## MgZnO2 (Pmc2₁) with 12.5% Mo substitution for Mg (2.6×10²¹ cm⁻³), ordered alloy, periodic array of neutral dopants, at the undoped r2SCAN lattice, site symmetry 1, no spin-orbit coupling
TASK on r2SCAN geometries results
remark: not checked against measurements; the host is distorted throughout the cell; another form is close in energy, and other methods may prefer it
calculated average energy above Ev of the dopant-induced gap band in the minority-spin channel: 2.60 eV
calculated lower edge of the minority-spin impurity band in the gap relative to the VBM: 2.28 eV
calculated minority-spin in-gap impurity band maximum above the valence band edge: 2.74 eV
degree of filling of the minority-spin dopant band in the forbidden gap: 100 %
in-gap IB weight on Mo (minority spin, ↓): 26 %
contribution from the neighbours of Mo to the impurity band in the band gap (minority spin): 16 %

## ZnTe (F-43m) with Ga on 6.25% of the Zn sites (1.1×10²¹ cm⁻³), periodic array of neutral dopants, at the undoped r2SCAN+rVV10 lattice, no spin-orbit coupling
TASK on r2SCAN geometries results
remark: not checked against measurements
calculated average energy above Ev of the dopant-induced gap band in the minority-spin channel: 2.47 eV
calculated lower edge of the minority-spin impurity band in the gap relative to the VBM: 2.12 eV
calculated minority-spin in-gap impurity band maximum above the valence band edge: 2.56 eV
degree of filling of the minority-spin dopant band in the forbidden gap: 0.0 %
in-gap IB weight on Ga (minority spin, ↓): 34 %
contribution from the neighbours of Ga to the impurity band in the band gap (minority spin): 46 %